Calculated properties

crystal	space group	system	theory	remark	result
reaction Mo(N(CH3)2)N* → MoN* + N(CH3)2* on Mo/N-terminated β-Mo2N(001)	-	-	harmonic transition-state theory on r2SCAN+rVV10//rev-vdW-DF2	the same calculation in rev-vdW-DF2 missed its lab check on barriers	decadic logarithm of the forward rate coefficient in s⁻¹ at 200 °C -0.2; decadic logarithm of the forward rate coefficient in s⁻¹ at 300 °C 2.1; decadic logarithm of the forward rate coefficient in s⁻¹ at 400 °C 3.7; log₁₀(k_−1/s⁻¹), reverse step, per site with θ = 1 for each reacting adsorbate, T = 300 °C 9.6
gaseous Ni(acac)2	-	acac: acetylacetonate	ωB97M-V//PBE0-D3(BJ)	spin-contaminated; a ground state's spin is unsure	energy of the triplet relative to the broken-symmetry singlet 3.9 kJ/mol
a-InGaO (In:Ga = 3:1)	-	Ga atom (bonded to 4 O at 1.82 to 1.86 Å) (the higher in coupling of 2 such), defect-free, quenched sample 4	r2SCAN with semicore states	such values missed their lab check; a learned potential made the glass	⁷¹Ga quadrupole coupling constant (C_Q) 15.5 MHz
hexagonal GaN	-	Cr_{Ga}	DD-RSH-CAM	this method missed its lab check	upper limit of the stable charge-state range 1 e; lowest thermodynamically stable charge state -1 e
bare rutile TiO2(110)	-	reaction MoO2Cl2 → MoO2Cl* + Cl* (dissociative adsorption), 1.15 nm² cell	r2SCAN+rVV10	this method missed its lab check on barriers; no saddle was found; sensitive to the slab's thickness; the barrier from the intact adsorbed state is unknown	activation energy from the start of the reaction path 0.00 eV
a-In–Ga–Zn–O with cation ratio In:Ga:Zn = 1:2:1	-	In atom (with a share of the trapped electrons; neighbours O at 2.09, 2.18, 2.24, 2.33 and 2.39 Å; nearest metal Ga at 2.59 Å; 1.96 Å from the defect) at an O vacancy (charge 0; the missing O was bonded to 1 In, 1 Ga and 1 Zn; nearest metals Ga at 1.6 Å, Zn at 1.8 Å, In at 2.0 Å, Zn at 3.4 Å and Ga at 3.5 Å)	LAK ΔSCF on r2SCAN geometries	not checked against measurements; a learned potential made the glass	XPS chemical shift ΔEb of the In 3d level relative to its mean in the defect-free film -0.09 eV
wurtzite-type ZnS with magnesium substituted on 8.33% of the cation sites	-	stress-free, one quasi-random Zn44Mg4S48 cell, single domain	r2SCAN+rVV10	-	clamped-ion contribution to the piezoelectric constant e33 -0.69 C/m2; internal-strain contribution to the piezoelectric constant e33 0.95 C/m2; frozen-ion elastic constant C33 181 GPa
t-HfO2 (space group P42/nmc) with 6.25% Si placed in adjacent cation planes in turn, the planes perpendicular to c of the polar phase	-	stress-free, Hf30Si2O64 cell	HSE06 on r2SCAN+rVV10 geometries	not checked against measurements; the tetragonal cell is distorted, and is tetragonal only on average	calculated energy gap (counting any defect levels) 6.12 eV
formation of H⁺ and RuHCl2 by cleavage of the rearranged molecular ion RuH2Cl2⁺ in the gas phase	-	-	ωB97M-V//ωB97X-D3(BJ)	not checked against measurements	dissociation energy D_0 6.82 eV
β-Si3N4	P63/m, no. 176	Ir_{Si}, net spin 0 μB at charge -3 and 1 μB at charge -4	r2SCAN meta-GGA	an unsure charge correction; such values missed their lab check	Franck–Condon relaxation energy in charge state -3 after a vertical transition from charge state -4 1.01 eV; Huang–Rhys factor S for relaxation in charge state -3 from the geometry of charge state -4 34; effective phonon frequency ħΩ for charge state -3 in the -3/-4 configuration coordinate diagram 25 meV; Franck–Condon relaxation energy in charge state -4 after a vertical transition from charge state -3 1.13 eV; Huang–Rhys factor S for relaxation in charge state -4 from the geometry of charge state -3 34; effective phonon frequency ħΩ for charge state -4 in the -3/-4 configuration coordinate diagram 28 meV
the gas-phase dissociative ionization e⁻ + Co(CO)(NO) → Co(NO) + CO⁺ + 2 e⁻	-	-	ωB97M-V//ωB97X-D3(BJ)	not checked against measurements; spin-contaminated; a ground state's spin is unsure; lacks the spin-orbit correction	thermochemical threshold Eth(0 K) 15.85 eV
the gas-phase oxidative addition Ir(acac)(cod) + HI → IrH(acac)(cod)I	-	acac: acetylacetonate, cod: 1,5-cyclooctadiene	transition-state theory with Eckart tunneling on ωB97M-V//ωB97X-D3(BJ)	this method missed its lab check on rates; overstated, as the saddle lies below the reactants; may be far slower at low pressure	log10 of the reaction efficiency k/k_coll at 100 °C in the high-pressure limit -3.7; log10 of the reaction efficiency k/k_coll at 200 °C in the high-pressure limit -4.0; log10 of the reaction efficiency k/k_coll at 300 °C in the high-pressure limit -4.2; log10 of the reaction efficiency k/k_coll at 400 °C in the high-pressure limit -4.3